r2SCAN+U predicts that HfCr2RbO8 (space group C2/m, no. 12) has a magnetisation of 0.055 T and a spin polarisation at Fermi level of 100 %.
DFT (r2SCAN) predicts that CsSiBO4 (space group Pna2_1, no. 33) has an electron density of states mass of 0.50 m_e, an effective density of conduction states at 300 K of 8.9e+18 per cm³, a distance to the next conduction band of 0.12 eV, a hole mass of 3.8 m_e, a hole density of states mass of 7.2 m_e and an effective density of valence states at 300 K of 4.9e+20 per cm³.
DFT (r2SCAN) gives La2Pt2Cu (space group Immm) a states at Fermi level with spin-orbit coupling of 0.76 per eV per atom and a cohesive energy with spin-orbit coupling of 5.28 eV/atom.
DFT (r2SCAN) gives ZnNi5S (space group P4/mmm, no. 123) a shear modulus of 85.2 GPa, a Young's modulus of 223 GPa, a Poisson ratio of 0.31, a density of 8.26 g/cm³, a hydrostatic bulk modulus of 193 GPa and a universal anisotropy index of 0.22.